DFT results

We ran DFT-r2SCAN on α-Zn₃V₂O₈ (calculated at 300 K) and found that its lattice thermal conductivity (a) is 3.1 W/(m K), its lattice thermal conductivity (b) is 3.0 W/(m K) and its lattice thermal conductivity (c) is 3.8 W/(m K). When Cu1 Lu1 S2 (No. 156) (calculated at 300 K) is calculated with DFT-r2SCAN, the lattice thermal conductivity is 5.5 W/(m K), the isotopically pure lattice thermal conductivity is 5.5 W/(m K), the lattice thermal conductivity in 100 nm grains is 2.9 W/(m K), the lattice thermal diffusivity is 2.8 mm²/s, the isochoric heat capacity is 1.98 MJ/(m³ K) and the heat capacity weighted anharmonic linewidth percent of frequency is 3.1. We ran DFT-r2SCAN on Ge3 O8 Zn2 (No. 12) (calculated at 600 K) and found that its lattice thermal conductivity is 5.3 W/(m K), its isotopically pure lattice thermal conductivity is 5.3 W/(m K), its lattice thermal conductivity in 100 nm grains is 3.9 W/(m K), its lattice thermal diffusivity is 1.4 mm²/s, its isochoric heat capacity is 3.65 MJ/(m³ K) and its heat capacity weighted anharmonic linewidth percent of frequency is 4.4. We ran DFT-r2SCAN on O8 P1 V1 Y2 (No. 119) (calculated at 600 K) and found that its lattice thermal conductivity is 4.5 W/(m K), its isotopically pure lattice thermal conductivity is 4.5 W/(m K), its lattice thermal conductivity in 100 nm grains is 3.7 W/(m K), its lattice thermal diffusivity is 1.6 mm²/s, its isochoric heat capacity is 2.90 MJ/(m³ K) and its heat capacity weighted anharmonic linewidth percent of frequency is 2.9. We ran DFT-r2SCAN on Ca2 O5 Te1 (No. 15) (calculated at 300 K) and found that its lattice thermal conductivity (a) is 4.1 W/(m K), its lattice thermal conductivity (b) is 4.1 W/(m K) and its lattice thermal conductivity (c) is 5.4 W/(m K). We ran DFT-r2SCAN on AgCo5S8 (F-43m) (at 600 K) (remark: metallic, and in good metals electrons carry most of the heat; the lattice part leaves out scattering by electrons, so may be too high) and found that its lattice thermal conductivity is 6.6 W/(m K), its isotopically pure lattice thermal conductivity is 6.7 W/(m K), its lattice thermal conductivity in 100 nm grains is 3.5 W/(m K), its lattice thermal diffusivity is 2.6 mm²/s, its isochoric heat capacity is 2.54 MJ/(m³ K) and its heat capacity weighted anharmonic linewidth percent of frequency is 1.3. When Ir1 O6 Pt1 Zn1 (No. 163) (calculated at 300 K) is calculated with DFT-r2SCAN, the lattice thermal conductivity (a) is 7.7 W/(m K), the lattice thermal conductivity (b) is 7.7 W/(m K) and the lattice thermal conductivity (c) is 3.7 W/(m K). We ran DFT-r2SCAN on Ba2 O6 Rh1 Zn1 (No. 225) (calculated at 300 K) and found that its lattice thermal conductivity is 4.0 W/(m K), its isotopically pure lattice thermal conductivity is 4.1 W/(m K), its lattice thermal conductivity in 100 nm grains is 3.2 W/(m K), its lattice thermal diffusivity is 1.5 mm²/s, its isochoric heat capacity is 2.65 MJ/(m³ K) and its heat capacity weighted anharmonic linewidth percent of frequency is 2.8. We ran DFT-r2SCAN on Cu1 Mg2 O8 P2 (No. 2) (calculated at 300 K) and found that its lattice thermal conductivity is 12 W/(m K), its isotopically pure lattice thermal conductivity is 12 W/(m K), its lattice thermal conductivity in 100 nm grains is 7.7 W/(m K), its lattice thermal diffusivity is 5.0 mm²/s, its isochoric heat capacity is 2.45 MJ/(m³ K) and its heat capacity weighted anharmonic linewidth percent of frequency is 1.2. When Mn1 N2 Sr1 (No. 14) (calculated at 300 K) is calculated with DFT-r2SCAN, the lattice thermal conductivity is 2.5 W/(m K), the isotopically pure lattice thermal conductivity is 2.5 W/(m K), the lattice thermal conductivity in 100 nm grains is 2.0 W/(m K), the lattice thermal diffusivity is 1.1 mm²/s, the isochoric heat capacity is 2.30 MJ/(m³ K) and the heat capacity weighted anharmonic linewidth percent of frequency is 3.2. We ran r2SCAN+rVV10 on CdIn2GeAs4 (I-42m) (at 600 K) and found that its lattice thermal conductivity is 4.2 W/(m K), its isotopically pure lattice thermal conductivity is 4.2 W/(m K), its lattice thermal conductivity in 100 nm grains is 2.1 W/(m K), its lattice thermal diffusivity is 2.7 mm²/s, its isochoric heat capacity is 1.54 MJ/(m³ K) and its heat capacity weighted anharmonic linewidth percent of frequency is 2.7. When Ca2 O8 Pt3 (No. 166) (calculated at 300 K) is calculated with DFT-r2SCAN, the lattice thermal conductivity is 27 W/(m K), the isotopically pure lattice thermal conductivity is 27 W/(m K), the lattice thermal conductivity in 100 nm grains is 12 W/(m K), the lattice thermal diffusivity is 12 mm²/s, the isochoric heat capacity is 2.33 MJ/(m³ K) and the heat capacity weighted anharmonic linewidth percent of frequency is 0.66.